Crystal & Symmetry & Functional & Result \\
\hline
LiGaSnF6 & P312 & r2SCAN & average Bader volume per Li atom 2.9 Å3; average Bader volume per Ga atom 6.5 Å3; average Bader volume per Sn atom 20.0 Å3; average Bader volume per F atom 14.8 Å3 \\
cubic Rb$_{2}$Cd$_{2}$Be$_{3}$F$_{12}$ & P2$_{1}$3 & r2SCAN & average Bader volume per Rb atom 26.9 Å3; average Bader volume per Cd atom 14.6 Å3; average Bader volume per Be atom 1.3 Å3; average Bader volume per F atom 16.0 Å3 \\
ZrMn6Fe6 & Cm & r2SCAN & average Bader volume per Zr atom 15.0 Å3; average Bader volume per Mn atom 13.4 Å3; average Bader volume per Fe atom 13.7 Å3 \\
hexagonal HfSe & P$\bar{6}$m2 & r2SCAN & average Bader volume per Hf atom 16.1 Å3; average Bader volume per Se atom 22.6 Å3 \\